Computed values

W₃SeS [#63] | HISS (remark: doubtful: it includes the strain energy of another functional's geometry) | energy of mixing from W3S2 and W3Se2 in the I4/mmm structure: 28.65 meV/atom